According to PBEsol on r²SCAN geometries, vacancy-mediated Be diffusion in RuAl in No. 221 (on the Ru sublattice, in a pair with one Ru vacancy) (remark: the same calculation in r2SCAN missed its lab check; an upper bound) has an activation energy of diffusion at a fixed vacancy concentration of 2.18 eV.
At the RPBE on r²SCAN geometries level, vacancy-mediated Os diffusion in Ru2Al3 in No. 139 (on the Ru sublattice, in a pair with one Ru vacancy) (remark: the same calculation in r2SCAN missed its lab check; an upper bound) shows an activation energy of diffusion at a fixed vacancy concentration of 2.83 eV.
At the r²SCAN level, vacancy-mediated Li diffusion in NbB2 in No. 191 (on the Nb sublattice, in a pair with one Nb vacancy) (remark: this method missed its lab check; the ideal crystal is unstable in this method) shows an activation energy of diffusion at a fixed vacancy concentration of 5.87 eV.
At the optB86b-vdW on r²SCAN geometries level, Ir migration by the vacancy mechanism in TiSi2 in Cmcm (on Ti's site, paired with a vacancy of Ti, axes a < c < b) (remark: the same calculation in r2SCAN missed its lab check) shows an activation energy of diffusion at a fixed vacancy concentration of 3.76 eV.
At the PBEsol on r²SCAN geometries level, Ag migration by the vacancy mechanism in RhSi in Pnma (on Rh's site, paired with a vacancy of Rh, axes b < a < c) (remark: the same calculation in r2SCAN missed its lab check; an upper bound) shows an activation energy of diffusion at a fixed vacancy concentration of 2.75 eV.
According to r²SCAN, vacancy-mediated Os diffusion in HfN in No. 225 (on the N sublattice, in a pair with one N vacancy) (remark: this method missed its lab check) has an activation energy of diffusion at a fixed vacancy concentration of 3.12 eV.
At the PBEsol on r²SCAN geometries level, vacancy-mediated Ir diffusion in OsAl in No. 221 (on the Al sublattice, in a pair with one Al vacancy) (remark: the same calculation in r2SCAN missed its lab check; an upper bound) shows an activation energy of diffusion at a fixed vacancy concentration of 3.49 eV.
At the RPBE on r²SCAN geometries level, vacancy-mediated Zn diffusion in MoC in No. 187 (on the C sublattice, in a pair with one C vacancy) (remark: the same calculation in r2SCAN missed its lab check) shows an activation energy of diffusion at a fixed vacancy concentration of 1.55 eV.
At the PBEsol on r²SCAN geometries level, Mo migration by the vacancy mechanism in Nb4N3 in I4/mmm (on Nb's site, paired with a vacancy of Nb) (remark: the same calculation in r2SCAN missed its lab check) shows an activation energy of diffusion at a fixed vacancy concentration of 3.54 eV.
At the RPBE on r²SCAN geometries level, vacancy-mediated Ta diffusion in NbN in No. 187 (on the Nb sublattice, in a pair with one Nb vacancy) (remark: the same calculation in r2SCAN missed its lab check) shows an activation energy of diffusion at a fixed vacancy concentration of 2.99 eV.
At the PBEsol on r²SCAN geometries level, vacancy-mediated Os diffusion in TiAlN2 in No. 141 (ordered compound, not a random alloy, X_N–V_N pair (X = migrating atom)) (remark: the same calculation in r2SCAN missed its lab check) shows an activation energy of diffusion at a fixed vacancy concentration of 2.21 eV.
According to r²SCAN, vacancy-mediated Pt diffusion in IrSi in No. 62 (at an Ir lattice site with a paired Ir vacancy, cell axes ordered b < a < c) (remark: this method missed its lab check; an upper bound) has an activation energy of diffusion at a fixed vacancy concentration of 3.05 eV.
According to optB86b-vdW on r²SCAN geometries, vacancy-mediated Os diffusion in RuTi in No. 221 (on the Ru sublattice, in a pair with one Ru vacancy) (remark: the same calculation in r2SCAN missed its lab check) has an activation energy of diffusion at a fixed vacancy concentration of 4.88 eV.
According to PBEsol on r²SCAN geometries, vacancy-mediated Cd diffusion in IrAl in No. 221 (on the Ir sublattice, in a pair with one Ir vacancy) (remark: the same calculation in r2SCAN missed its lab check; an upper bound) has an activation energy of diffusion at a fixed vacancy concentration of 4.54 eV.
According to PBEsol on r²SCAN geometries, Sn migration by the vacancy mechanism in NiSi2 in Fm-3m (on Si's site, paired with a vacancy of Si) (remark: the same calculation in r2SCAN missed its lab check; an upper bound) has an activation energy of diffusion at a fixed vacancy concentration of 0.87 eV.
According to r²SCAN, vacancy-mediated La diffusion in Ti3SiC2 in No. 194 (on the Si sublattice, in a pair with one Si vacancy) (remark: this method missed its lab check) has an activation energy of diffusion at a fixed vacancy concentration of 0.60 eV.